| Compound | Space group | Case | Method | Remark | Result |
|---|---|---|---|---|---|
| beta-SiC | - | germanium substituting for silicon (GeSi), neutral, 1e20 defects/cm³ | r2SCAN + T-matrix and Boltzmann transport | this method missed its lab check | average phonon-defect scattering rate at 2 THz due to force-constant changes only 0.0015 ns⁻¹; average phonon-defect scattering rate at 3 THz due to force-constant changes only 0.010 ns⁻¹; average phonon-defect scattering rate at 4 THz due to force-constant changes only 0.048 ns⁻¹; average phonon-defect scattering rate at 6 THz due to force-constant changes only 0.53 ns⁻¹; average phonon-defect scattering rate at 8 THz due to force-constant changes only 4.7 ns⁻¹; average phonon-defect scattering rate at 12 THz due to force-constant changes only 5.9 ns⁻¹ |
| zinc indium gallium oxide (ZnInGaO$_{4}$) | R3m | tin substituting for indium (SnIn), ordered model, charge +1, no free-carrier scattering, 1e20 defects/cm³ | PBEsol (partly with r2SCAN force constants) + T-matrix and Boltzmann transport | the same calculation in r2SCAN missed its lab check on dopants that give free carriers; the defect's scattering is probably a little low; the real, disordered material conducts heat much less well | average phonon-defect scattering rate at 0.5 THz due to force-constant changes only 0.0035 ns⁻¹; average phonon-defect scattering rate at 1 THz due to force-constant changes only 0.046 ns⁻¹; average phonon-defect scattering rate at 1.5 THz due to force-constant changes only 0.19 ns⁻¹; average phonon-defect scattering rate at 2 THz due to force-constant changes only 0.55 ns⁻¹; average phonon-defect scattering rate at 3 THz due to force-constant changes only 17 ns⁻¹; average phonon-defect scattering rate at 4 THz due to force-constant changes only 15 ns⁻¹ |
| wurtzite AlN | - | antimony substituting for aluminum (SbAl), neutral, 1e20 defects/cm³ | HSE06 (partly with r2SCAN force constants) + T-matrix and Boltzmann transport | the same calculation in r2SCAN missed its lab check | average phonon-defect scattering rate at 2 THz due to force-constant changes only 3.2 ns⁻¹; average phonon-defect scattering rate at 3 THz due to force-constant changes only 36 ns⁻¹; average phonon-defect scattering rate at 4 THz due to force-constant changes only 300 ns⁻¹; average phonon-defect scattering rate at 6 THz due to force-constant changes only 99 ns⁻¹; average phonon-defect scattering rate at 8 THz due to force-constant changes only 100 ns⁻¹; average phonon-defect scattering rate at 12 THz due to force-constant changes only 83 ns⁻¹ |
| wurtzite ZnO | P6$_{3}$mc | tantalum substituting for zinc (TaZn), charge +3, no free-carrier scattering, 1e20 defects/cm³ | PBEsol (partly with r2SCAN force constants) + T-matrix and Boltzmann transport | the same calculation in r2SCAN missed its lab check on dopants that give free carriers; the defect's scattering is probably a little low | average phonon-defect scattering rate at 1.5 THz due to force-constant changes only 73 ns⁻¹; average phonon-defect scattering rate at 2 THz due to force-constant changes only 47 ns⁻¹; average phonon-defect scattering rate at 3 THz due to force-constant changes only 100 ns⁻¹; average phonon-defect scattering rate at 4 THz due to force-constant changes only 93 ns⁻¹ |
| β-Ga2O3 | C2/m | Au on Ga's site, octahedral Ga site, charge +2, no free-carrier scattering, 1e20 defects/cm³ | r2SCAN + T-matrix and Boltzmann transport | this method missed its lab check on dopants that give free carriers; the defect's scattering is probably a little low | average phonon-defect scattering rate at 1.5 THz due to force-constant changes only 1.2 ns⁻¹; average phonon-defect scattering rate at 2 THz due to force-constant changes only 5.1 ns⁻¹; average phonon-defect scattering rate at 3 THz due to force-constant changes only 24 ns⁻¹; average phonon-defect scattering rate at 4 THz due to force-constant changes only 52 ns⁻¹; average phonon-defect scattering rate at 6 THz due to force-constant changes only 75 ns⁻¹ |